Calculated properties

According to ωB97M-V with measured sublimation enthalpies, the reaction 1/2 [RuF5]2(g) + 5/2 N2H4(g) → Ru(s) + 5/2 NHNH(g) + 5 HF(g) (remark: this method missed its lab check) has a reaction enthalpy at 298 K of -1.89 eV. At the ωB97M-V with measured sublimation enthalpies and rev-vdW-DF2's formation energy of the solid level, the reaction Ni(dmap)2(g) + 2 SiH4(g) → NiSi2(s) + CH3N(CH3)CH2C(CH3)O(g) + CH3CHCH2(g) + CH3NCH2(g) + 4 H2(g) + H2O(g) (dmap: 1-dimethylamino-2-propoxide) (remark: this method missed its lab check) shows a reaction enthalpy at 298 K of -0.24 eV. According to CCSD(T) with measured sublimation enthalpies and rev-vdW-DF2's formation energy of the solid, the reaction 2 RuCp2(g) + 3 SiHCl3(g) + 13 H2(g) → Ru2Si3(s) + 10 C2H4(g) + 9 HCl(g) has a reaction enthalpy at 298 K of 3.99 eV. According to ωB97M-V with measured sublimation enthalpies, the reaction MoBr4(g) + CH3OH(g) → Mo(s) + CO(g) + 4 HBr(g) (remark: this method missed its lab check) has a reaction enthalpy at 298 K of 0.70 eV. According to ωB97M-V with measured sublimation enthalpies, the reaction Rh(acac)(CO)2(g) + 5/2 H2(g) → Rh(s) + 4 CO(g) + 3 CH4(g) (acac: acetylacetonate) (remark: this method missed its lab check) has a reaction enthalpy at 298 K of -0.63 eV. At the ωB97M-V with measured sublimation enthalpies level, the reaction Ni(dmap)2(g) → Ni(s) + 2 CH3N(CH3)CH2C(CH3)O(g) + H2(g) (dmap: 1-dimethylamino-2-propoxide) (remark: this method missed its lab check) shows a reaction enthalpy at 298 K of 0.66 eV. At the ωB97M-V with measured sublimation enthalpies and rev-vdW-DF2's formation energy of the solid level, the reaction Ta(CH3)3Cl2(g) + 9/4 SiH3CH3(g) → TaSi2(s) + 1/4 SiCl2(g) + 21/4 CH4(g) + 3/2 HCl(g) (remark: this method missed its lab check) shows a reaction enthalpy at 298 K of -3.27 eV. According to ωB97M(2) with measured sublimation enthalpies, the reaction IrCp(CO)2(g) + 25/2 O3(g) → Ir(s) + 5 CO2(g) + 2 CO(g) + 25/2 O2(g) + 5/2 H2O(g) (remark: the same calculation in ωB97M-V missed its lab check) has a reaction enthalpy at 298 K of -49.19 eV. According to ωB97M-V with measured sublimation enthalpies and rev-vdW-DF2's formation energy of the solid, the reaction RhF6(g) + 4 [Al(CH3)2Cl]2(g) + 9/2 H2(g) → RhAl(s) + 4 Al(CH3)Cl2(g) + 3 Al(CH3)F2(g) + 9 CH4(g) (remark: this method missed its lab check) has a reaction enthalpy at 298 K of -19.94 eV. According to ωB97M-V with measured sublimation enthalpies and rev-vdW-DF2's formation energy of the solid, the reaction 3 Mo(N(CH3)2)4(g) + SiCl4(g) → Mo3Si(s) + 12 CH3NCH2(g) + 4 H2(g) + 4 HCl(g) (remark: this method missed its lab check) has a reaction enthalpy at 298 K of 7.45 eV. At the ωB97M(2) with measured sublimation enthalpies and rev-vdW-DF2's formation energy of the solid level, the reaction 3 Ni(CH2CHCH2)2(g) + H2(g) + SiH4(g) → Ni3Si(s) + 6 CH3CHCH2(g) (remark: the same calculation in ωB97M-V missed its lab check) shows a reaction enthalpy at 298 K of -3.50 eV. At the ωB97M-V with measured sublimation enthalpies and rev-vdW-DF2's formation energy of the solid level, the reaction [AlH(CH3)2]3(g) + RuO4(g) → RuAl(s) + 2 Al(CH3)3(g) + 5/4 O2(g) + 3/2 H2O(g) (remark: this method missed its lab check) shows a reaction enthalpy at 298 K of -3.56 eV. At the ωB97M-V with measured sublimation enthalpies and rev-vdW-DF2's formation energy of the solid level, the reaction Ni(iPr-dad)2(g) + Al(CH3CH(CH2)CH3)3(g) → NiAl(s) + 8 CH3CCH(g) + 4 HCN(g) + 23/2 H2(g) (iPr-dad: 1,4-diisopropyl-1,4-diazabutadiene) (remark: this method missed its lab check) shows a reaction enthalpy at 298 K of 22.83 eV. At the ωB97M(2) with measured sublimation enthalpies and rev-vdW-DF2's formation energy of the solid level, the reaction Co(acac)3(g) + Si2H6(g) → CoSi2(s) + 2 CH3CCH(g) + 3 CH2CO(g) + 3 CO(g) + 13/2 H2(g) (acac: acetylacetonate) (remark: the same calculation in ωB97M-V missed its lab check) shows a reaction enthalpy at 298 K of 9.69 eV. At the ωB97M(2) with measured sublimation enthalpies and rev-vdW-DF2's formation energy of the solid level, the reaction 5/2 [AlCl3]2(g) + TiF4(g) + 7/2 H2(g) → TiAl(s) + 4 AlCl2F(g) + 7 HCl(g) (remark: the same calculation in ωB97M-V missed its lab check) shows a reaction enthalpy at 298 K of 9.73 eV. According to ωB97M-V with measured sublimation enthalpies and rev-vdW-DF2's formation energy of the solid, the reaction 31 Ni(Me-amd)2(g) + 12 SiH4(g) → Ni31Si12(s) + 62 CH3NC(CH3)NCH2(g) + 55 H2(g) (Me-amd: N,N'-dimethylacetamidinate) (remark: this method missed its lab check) has a reaction enthalpy at 298 K of 19.42 eV. At the CCSD(T) with measured sublimation enthalpies and rev-vdW-DF2's formation energy of the solid level, the reaction TiCl4(g) + 8 SiHCl3(g) → TiSi2(s) + 4 SiCl4(g) + 2 SiCl2(g) + 8 HCl(g) shows a reaction enthalpy at 298 K of 8.50 eV. At the ωB97M(2) with measured sublimation enthalpies and rev-vdW-DF2's formation energy of the solid level, the reaction Ni(dmap)2(g) + SiH4(g) → NiSi(s) + 2 CH3N(CH3)CH2C(CH3)O(g) + 3 H2(g) (dmap: 1-dimethylamino-2-propoxide) (remark: the same calculation in ωB97M-V missed its lab check) shows a reaction enthalpy at 298 K of 0.44 eV. At the ωB97M(2) with measured sublimation enthalpies and rev-vdW-DF2's formation energy of the solid level, the reaction Nb(N(CH3)2)5(g) + 2 SiCl4(g) + 3/2 H2(g) → NbSi2(s) + 5 HCN(g) + 5 CH4(g) + 8 HCl(g) (remark: the same calculation in ωB97M-V missed its lab check) shows a reaction enthalpy at 298 K of 8.58 eV. According to ωB97M(2) with measured sublimation enthalpies and rev-vdW-DF2's formation energy of the solid, the reaction Ru(acac)3(g) + SiH3CH3(g) → RuSi(s) + 2 CH2CCCCH2(g) + 6 CO(g) + 19/2 H2(g) (acac: acetylacetonate) (remark: the same calculation in ωB97M-V missed its lab check) has a reaction enthalpy at 298 K of 13.35 eV. At the ωB97M(2) with measured sublimation enthalpies and rev-vdW-DF2's formation energy of the solid level, the reaction 3 Ir(acac)(CO)2(g) + 5/2 Si2H6(g) → Ir3Si5(s) + 3 CH3C(O)CHCCH2(g) + 3/2 CO2(g) + 9/2 CO(g) + 15/2 H2(g) + 3/2 H2O(g) (acac: acetylacetonate) (remark: the same calculation in ωB97M-V missed its lab check) shows a reaction enthalpy at 298 K of 2.14 eV. At the CCSD(T) with measured sublimation enthalpies and rev-vdW-DF2's formation energy of the solid level, the reaction MoCl5(g) + 13/4 SiH3Cl(g) → MoSi2(s) + 5/4 SiCl4(g) + 13/4 H2(g) + 13/4 HCl(g) shows a reaction enthalpy at 298 K of -4.50 eV. At the ωB97M(2) with measured sublimation enthalpies and rev-vdW-DF2's formation energy of the solid level, the reaction 5 Al(CH3CH(CH2)CH3)3(g) + 2 Ni(CH2CHCH2)2(g) → Ni2Al3(s) + 2 Al(CH3CH(CH2)CH3)2(CH2CHCH2)(g) + 11 CH3C(CH2)CH3(g) + 2 CH3CCH(g) + 13/2 H2(g) (remark: the same calculation in ωB97M-V missed its lab check) shows a reaction enthalpy at 298 K of 7.88 eV. At the ωB97M-V with measured sublimation enthalpies and rev-vdW-DF2's formation energy of the solid level, the reaction Ru(acac)3(g) + 6 Al(C2H5)3(g) → RuAl6(s) + 3 CH3CHCHC(CH3)O(g) + 27/2 C2H4(g) + 9/2 C2H6(g) + 3 H2O(g) (acac: acetylacetonate) (remark: this method missed its lab check) shows a reaction enthalpy at 298 K of 5.05 eV. According to ωB97M(2) with measured sublimation enthalpies and rev-vdW-DF2's formation energy of the solid, the reaction Sc(Me-amd)3(g) + 3/2 [AlH(CH3)2]2(g) → Al3Sc(s) + 3 CH3CHNCH3(g) + 3/2 C2H4(g) + 3 HCN(g) + 3 H2(g) + 3 CH4(g) (Me-amd: N,N'-dimethylacetamidinate) (remark: the same calculation in ωB97M-V missed its lab check) has a reaction enthalpy at 298 K of 7.81 eV. According to ωB97M-V with measured sublimation enthalpies and rev-vdW-DF2's formation energy of the solid, the reaction 2 Ni(tmeda)Cl2(g) + SiH4(g) → Ni2Si(s) + 2 tmeda(g) + 4 HCl(g) (tmeda: tetramethylethylenediamine) (remark: this method missed its lab check) has a reaction enthalpy at 298 K of 0.52 eV. At the ωB97M(2) with measured sublimation enthalpies and rev-vdW-DF2's formation energy of the solid level, the reaction 1/2 [RhCl(PF3)2]2(g) + SiHCl3(g) + 3/2 H2(g) → RhSi(s) + 2 PF3(g) + 4 HCl(g) (remark: the same calculation in ωB97M-V missed its lab check) shows a reaction enthalpy at 298 K of 1.68 eV. At the ωB97M-V with measured sublimation enthalpies and rev-vdW-DF2's formation energy of the solid level, the reaction WCl5(g) + 2 SiCl4(g) + 13/2 H2(g) → WSi2(s) + 13 HCl(g) (remark: this method missed its lab check) shows a reaction enthalpy at 298 K of 4.88 eV. At the ωB97M-V with measured sublimation enthalpies and rev-vdW-DF2's formation energy of the solid level, the reaction PtCl2(CO)2(g) + 2 SiH3N(CH3)2(g) → PtSi(s) + 2 CH3NCH2(g) + SiCl2(g) + 2 CO(g) + 4 H2(g) (remark: this method missed its lab check) shows a reaction enthalpy at 298 K of 1.14 eV. At the ωB97M-V with measured sublimation enthalpies and rev-vdW-DF2's formation energy of the solid level, the net deposition reaction 2PtCl2(CO)2(g) + 8SiHCl3(g) = Pt2Si(s) + 7SiCl4(g) + 4CO(g) + 4H2(g) (remark: this method missed its lab check) shows a reaction enthalpy at 298 K of -5.31 eV. At the ωB97M(2) with measured sublimation enthalpies and rev-vdW-DF2's formation energy of the solid level, the reaction Cu(acac)2(g) + 2 [AlCl3]2(g) + 4 H2(g) → CuAl2(s) + 2 Al(acac)Cl2(g) + 8 HCl(g) (acac: acetylacetonate) (remark: the same calculation in ωB97M-V missed its lab check) shows a reaction enthalpy at 298 K of 4.70 eV.